Calculated properties

Formula & Space group & System & Theory & Remark & Result \\
\hline
NbSn2S4Se2 & Cm, #8 & - & PET-MAD-S 1.6 (machine-learned potential) & doubtful: it includes the strain energy of another functional's geometry & formation energy -0.64 eV per atom \\
InGaPSb & R3m & - & revPBE & - & average DOS within approximately ±0.4 eV of the Fermi level 0.138 states/eV per atom \\
YSc4N5 & C2/m & - & PET-OMat-S (machine-learned potential) & - & isotropic shear modulus μ (Hill approximation) 139.1 GPa; VRH Young's modulus 332.4 GPa \\
TiNbGeSi3 & C2 & (100) surface, 8.4 Å film & DFT-PBE & - & work function φ 4.35 eV \\
Ba2CaHfZr2O9 & Amm2, #38 & - & DFT-PBEsol & - & volume 14.3 Å3/atom \\
ZrHfO4 & I-4m2 & (100) surface, 8.1 Å film & DFT-PBE & - & electron affinity 2.79 eV \\
RbRu2Ge2 & Fddd & (010) surface, 8.0 Å film & optB88-vdW & doubtful: it includes the strain energy of another functional's geometry & specific surface energy 1.30 J/m² \\
GaSe (gallium monoselenide) & - & Zn substitutional on Ga (Zn(Ga)) in a sheet, 1 in 18 & DFT (LDA) & doubtful: it includes the strain energy of another functional's geometry & substitution energy E_sub 0.94 eV \\